crystal; symmetry; case; method; remark; result
alpha-quartz SiO2; P3221; Se on O's site, net spin 2 μB at charge +2 and 1 μB at charge +1, in a metastable form at charge +2; HISS; such values missed their lab check; "vertical emission energy for radiative capture of an electron by the defect in charge state +2 5.56 eV; vertical optical transition energy for hole ionization at q = +2 3.41 eV"
amorphous-phase InGaZnO4; -; "Ga atom (bonded to 4 O; 2.73 Å from the defect) at interstitial H (charge +1; as a hydroxyl; nearest metals In at 2.5 Å, In at 2.7 Å, Ga at 2.7 Å, Ga at 2.9 Å and In at 3.1 Å)"; r²SCAN; "not checked against measurements; a learned potential made the glass; without the cell's charged background, about 0.2 eV higher per unit of positive charge; with the core hole its sign may differ"; "Ga 1s binding energy shift in the initial-state approximation, relative to the Ga mean in the pristine film -0.05 eV; initial-state Ga 1s core-level binding energy shift relative to the same atom in the defect-free structure -0.16 eV"